compound  symmetry  system  functional  result
Cu8Mg3Y  Cm  neutral copper monovacancy (V_Cu) (site 4 of 4), calculated in a cell of 36 atoms  HSE  D(E) averaged from about 0.4 eV below to about 0.4 eV above EF 0.376 states/eV per atom
α-NbPd3  -  lithium substituting for palladium (Li_Pd) (site 2 of 2), substituted fraction x = 1/27  HSE  D(E) averaged from about 0.4 eV below to about 0.4 eV above EF 0.373 states/eV per atom
ordered Mg0.5Zn0.5Zr2  P4/mmm  hafnium substituting for zirconium (Hf_Zr) (next to 4 Mg and 8 Zr), substituted fraction x = 1/16  OFR2  D(E) averaged from about 0.4 eV below to about 0.4 eV above EF 0.956 states/eV per atom
InMg5Pd  P4/mmm  silver substituting for indium (Ag_In), substituted fraction x = 1/4  optB86b-vdW  D(E) averaged from about 0.4 eV below to about 0.4 eV above EF 0.380 states/eV per atom
C6Nb3V2W  Pm  zirconium substituting for niobium (Zr_Nb) (site 3 of 3), substituted fraction x = 1/6  GGA-PBEsol  D(E) averaged from about 0.4 eV below to about 0.4 eV above EF 0.425 states/eV per atom
Nb2PdS6  C2/m  nitrogen substituting for sulfur (N_S) (site 1 of 3), substituted fraction x = 1/18  DFT-LDA  D(E) averaged from about 0.4 eV below to about 0.4 eV above EF 0.235 states/eV per atom
GeTi2  P4/nmm  -  AM05  D(E) averaged from about 0.4 eV below to about 0.4 eV above EF 0.880 states/eV per atom
MgV2O4  I41/amd  Pb substituting for V, 1 in 8  r2SCAN-L  D(E) averaged from about 0.4 eV below to about 0.4 eV above EF 0.433 states/eV per atom; near-EF spin polarization 10.55 %; net magnetic moment of the simulation cell (spin only) 1.104 μB; maximum local spin moment 1.695 μB